First-principles data

1. trigonal Al1 B2 In1 N4 (P3m1, trigonal): GGA-PBEsol minimum optical phonon frequency ω_min at the Γ point (imaginary modes negative) 99.29 cm^-1
2. rhombohedral Bi2 Pd3 S2 (R-3m, rhombohedral): LAK near-Fermi-level density of states (DOS, window half-width ≈ 0.2 eV) 0.399 states/eV per atom